Computed values

Q: What does PBEsol give for C interstitial at the 60° 1/2⟨110⟩ dislocation in cubic Rh in Fm$\bar{3}$m (dislocation with b = 1/2⟨110⟩ lying along ⟨110⟩ in the (111) slip plane, defect–image distance 8.0 Å along the line)?
A: The distance between C and its closest neighboring atom at the core is 1.98 Å, the Löwdin atomic charge of C at the dislocation core is -0.60 e, the lowest-energy site to core center distance is 4.9 Å and the excess Voronoi volume of its most stable site in the clean dislocation core is 5.6 %.

Task: estimate the PBEsol result for C interstitial at the 1/2⟨110⟩ edge dislocation in cubic Ir in Fm$\bar{3}$m (dislocation with b = 1/2⟨110⟩ lying along ⟨112⟩ in the (111) slip plane, defect–image distance 9.4 Å along the line).
Answer: distance between C and its closest neighboring atom at the core 1.98 Å, Löwdin atomic charge of C at the dislocation core -0.66 e, lowest-energy site to core center distance 3.6 Å and excess Voronoi volume of its most stable site in the clean dislocation core 6.4 %

Q: What does PBEsol give for interstitial C at the prismatic ⟨a⟩ edge dislocation in Ru in P63/mmc (Burgers vector 1/3⟨11-20⟩, line along [0001], glide plane (1-100), one defect per 8.5 Å of line)?
A: The distance between C and its closest neighboring atom at the core is 1.99 Å, the Löwdin atomic charge of C at the dislocation core is -0.62 e, the lowest-energy site to core center distance is 1.5 Å and the excess Voronoi volume of its most stable site in the clean dislocation core is 10.6 %.

Q: What does PBEsol give for C interstitial at the 1/2⟨111⟩ edge dislocation in cubic Ta in Im$\bar{3}$m (dislocation with b = 1/2⟨111⟩ lying along ⟨112⟩ in the (110) slip plane, defect–image distance 8.0 Å along the line)?
A: The C nearest-neighbour distance in bulk is 2.04 Å and the Löwdin atomic charge on C (bulk) is -0.66 e.